Q: What does RPBE//rev-vdW-DF2 give for the reaction Ru(PhEt)(chd)* → Ru(chd)* + PhEt* on Ru(10-15) precovered with 11.8 H per nm² (1.69 nm² cell, PhEt: ethylbenzene, chd: 1,3-cyclohexadiene) (remark: the barrier may be too high, as the path starts above the reactants' lowest state; the clean surface's value is doubtful)?
A: The energy of the transition state less that on the clean surface, both relative to the gas is 2.37 eV.

Task: estimate the RPBE//rev-vdW-DF2 result for Mo((CH3)3CN)2Cl2* → Mo((CH3)3CN)2Cl* + Cl* on Mo(110) with 11.4 Si nm⁻² preadsorbed (in-plane cell area 1.75 nm²) (remark: the surface itself rearranges; the clean surface's value is doubtful).
Answer: energy of the transition state less that on the clean surface, both relative to the gas 2.31 eV